Simulation summary

Calculations on the gas-phase electron-impact dissociative ionization Rh(CO) + e⁻ → Rh⁺ + CO + 2e⁻ with B2GP-PLYP-D3(BJ)//ωB97X-D3(BJ) (remark: not checked against measurements; an atom's spin-orbit lowering may be too small) yield a thermodynamic threshold energy at 0 K of 9.74 eV.
With r2SCAN-D4//ωB97X-D3(BJ), we obtain for the CHClBr + F⁺ + 2e⁻ channel in the electron ionization of gas-phase CHFClBr a thermodynamic threshold energy at 0 K of 22.00 eV.